TASK predicts that a Si vacancy with added 3 H near the interface of SiO2 on Si(001) (model 3) (3.4 Å on the silicon side of interface no. 1) (remark: one site in one model; the same calculation in HSE06 missed its lab check) has a transition level above valence band of Si (0/-1) of 0.76 eV. DFT (r2SCAN) predicts that H_i close to the Si(001)–Si3N4 boundary (4.3 Å from interface 2 in a-Si3N4, bonded to 1 N for q = +1 and to 1 Si for q = -1) (remark: one site in one model; one charge is only metastable; the same calculation in HSE06 missed its lab check) has a transition level above valence band of Si (+1/0) of 2.31 eV and a transition level above valence band of Si (0/-1) of -0.91 eV. HISS predicts that an O vacancy near the interface of HfO2/SiO2 on Si(001) (0.1 Å into the amorphous HfO2 from interface 2, the first interface of SiO2 with HfO2, at a site bonded to 2 Hf + 1 Si) (remark: one site in one model; one charge is only metastable; the glass itself may hold the carrier; a nearby site is lower; a lower state of another sort isn't counted; not converged with the cell's size; the same calculation in HSE06 missed its lab check) has a transition level above valence band of Si (0/-1) of 1.73 eV. hybrid DFT (HSE06) gives H_i close to the Si(001)–Si4O5N2 boundary (depth 0.1 Å in Si (interface 1), bonded to 1 N in charge state +1 and to 1 Si in charge state -1) (remark: one site in one model; one charge is only metastable; this method missed its lab check) a transition level above valence band of Si (+1/0) of 1.40 eV, a transition level below conduction band of Si (+1/0) of -0.27 eV, a transition level above valence band of amorphous Si4O5N2 (+1/0) of 3.89 eV and a transition level below conduction band of amorphous Si4O5N2 (+1/0) of 2.11 eV.